1. AgScIr2O6 (space group R3): r2SCAN D<sub>calc</sub> 8.90 g/cm3, E<sub>compound</sub> − E<sub>competing</sub> phases 203 meV per atom, cohesive energy of the solid 5.18 eV per atom, total DOS at the Fermi energy 0.26 per eV per atom
2. cobalt iridium boride Co<sub>6</sub>Ir<sub>2</sub>B (space group P4<sub>2</sub>/m, no. 84): r2SCAN D<sub>calc</sub> 12.19 g/cm3, E<sub>compound</sub> − E<sub>competing</sub> phases 86 meV per atom, cohesive energy of the solid 5.40 eV per atom, total DOS at the Fermi energy 0.63 per eV per atom
3. ScCo2Sn (space group Fm-3m): r2SCAN D<sub>calc</sub> 7.78 g/cm3, E<sub>compound</sub> − E<sub>competing</sub> phases -16 meV per atom, cohesive energy of the solid 4.55 eV per atom, total DOS at the Fermi energy 0.26 per eV per atom
4. LiFe<sub>2</sub>Pt intermetallic (space group F-43m, no. 216): r2SCAN D<sub>calc</sub> 10.28 g/cm3, E<sub>compound</sub> − E<sub>competing</sub> phases 180 meV per atom, cohesive energy of the solid 4.30 eV per atom, total DOS at the Fermi energy 0.66 per eV per atom
5. InAlSe2S (space group Pnma): r²SCAN+rVV10 D<sub>calc</sub> 4.22 g/cm3, cohesive energy of the solid 3.86 eV per atom
6. Ni<sub>2</sub>Cu<sub>3</sub>Bi<sub>3</sub> intermetallic (space group P4/mmm, no. 123): r²SCAN+rVV10 D<sub>calc</sub> 10.29 g/cm3, E<sub>compound</sub> − E<sub>competing</sub> phases 234 meV per atom, cohesive energy of the solid 3.50 eV per atom, total DOS at the Fermi energy 0.56 per eV per atom
7. calcium iron copper arsenide CaFeCuAs<sub>2</sub> (space group P3m1, no. 156): r2SCAN D<sub>calc</sub> 5.27 g/cm3, E<sub>compound</sub> − E<sub>competing</sub> phases 33 meV per atom, cohesive energy of the solid 3.85 eV per atom, total DOS at the Fermi energy 0.24 per eV per atom
8. promethium tantalum bromide PmTaBr<sub>8</sub> (space group P-1, no. 2): r²SCAN+rVV10 D<sub>calc</sub> 4.26 g/cm3, E<sub>compound</sub> − E<sub>competing</sub> phases 93 meV per atom
9. Mg2TiO3 (space group P-3m1): r²SCAN+U D<sub>calc</sub> 4.12 g/cm3, E<sub>compound</sub> − E<sub>competing</sub> phases 55 meV per atom
10. silver copper sulfide AgCu<sub>3</sub>S<sub>8</sub> (space group C2/m, no. 12): r²SCAN+rVV10 D<sub>calc</sub> 4.52 g/cm3, cohesive energy of the solid 3.52 eV per atom, total DOS at the Fermi energy 0.416 per eV per atom
11. barium strontium oxide Ba<sub>2</sub>Sr<sub>3</sub>O<sub>5</sub> (space group R-3m, no. 166): r2SCAN D<sub>calc</sub> 5.47 g/cm3, E<sub>compound</sub> − E<sub>competing</sub> phases 76 meV per atom, cohesive energy of the solid 5.18 eV per atom
12. lithium gallium silicide LiGaSi<sub>2</sub> (space group Imm2, no. 44): r2SCAN D<sub>calc</sub> 3.15 g/cm3, cohesive energy of the solid 3.57 eV per atom
13. TaMo2N3 (space group P3m1): r2SCAN D<sub>calc</sub> 11.13 g/cm3, cohesive energy of the solid 6.37 eV per atom, total DOS at the Fermi energy 0.277 per eV per atom
14. aluminum silicide Al<sub>4</sub>Si<sub>3</sub> (space group P-4m2, no. 115): r2SCAN D<sub>calc</sub> 2.42 g/cm3, E<sub>compound</sub> − E<sub>competing</sub> phases 91 meV per atom, cohesive energy of the solid 3.96 eV per atom, total DOS at the Fermi energy 0.27 per eV per atom
15. PBr<sub>5</sub> (phosphorus pentabromide) (space group F-43m, no. 216): r2SCAN D<sub>calc</sub> 1.58 g/cm3, E<sub>compound</sub> − E<sub>competing</sub> phases 28 meV per atom, cohesive energy of the solid 2.02 eV per atom; vs lab value: PBr5 (Pbcm): density = 3.57 g/cm³
16. cobalt tin niobium oxide CoSnNbO<sub>6</sub> (space group P2<sub>1</sub>2<sub>1</sub>2, no. 18): r²SCAN+U+rVV10 D<sub>calc</sub> 6.37 g/cm3, E<sub>compound</sub> − E<sub>competing</sub> phases 19 meV per atom
17. Pa5 S1 Se4 (space group R-3m, no. 166): r2SCAN D<sub>calc</sub> 10.56 g/cm3, E<sub>compound</sub> − E<sub>competing</sub> phases 3 meV per atom, cohesive energy of the solid 5.93 eV per atom, total DOS at the Fermi energy 1.15 per eV per atom
18. Ba4 Fe2 O16 Si3 Zn3 (space group P1, no. 1): r2SCAN D<sub>calc</sub> 4.78 g/cm3, E<sub>compound</sub> − E<sub>competing</sub> phases 33 meV per atom, cohesive energy of the solid 5.52 eV per atom
19. copper vanadium fluoride CuVF<sub>4</sub> (space group P1, no. 1): r²SCAN+U D<sub>calc</sub> 4.27 g/cm3, E<sub>compound</sub> − E<sub>competing</sub> phases 43 meV per atom, total DOS at the Fermi energy 0.16 per eV per atom
20. NiAl<sub>6</sub> intermetallic (space group I4/mmm, no. 139), ISPIN = 1: r2SCAN D<sub>calc</sub> 3.38 g/cm3, cohesive energy of the solid 3.94 eV per atom, total DOS at the Fermi energy 0.30 per eV per atom
21. niobium germanide NbGe<sub>5</sub> (space group Pmma, no. 51): r2SCAN D<sub>calc</sub> 6.56 g/cm3, E<sub>compound</sub> − E<sub>competing</sub> phases 338 meV per atom, cohesive energy of the solid 4.13 eV per atom, total DOS at the Fermi energy 0.45 per eV per atom
22. Al1 Ge1 Mg1 N3 (space group Cc, no. 9): r2SCAN D<sub>calc</sub> 4.07 g/cm3, E<sub>compound</sub> − E<sub>competing</sub> phases 3 meV per atom, cohesive energy of the solid 4.95 eV per atom
23. Ru3Se5F2 (space group P21): r²SCAN+rVV10 D<sub>calc</sub> 7.36 g/cm3, E<sub>compound</sub> − E<sub>competing</sub> phases 41 meV per atom, cohesive energy of the solid 4.39 eV per atom
24. Cs1 F22 H6 N1 Si2 Sr1 (space group P1, no. 1): r2SCAN D<sub>calc</sub> 2.72 g/cm3, E<sub>compound</sub> − E<sub>competing</sub> phases 15 meV per atom, cohesive energy of the solid 3.84 eV per atom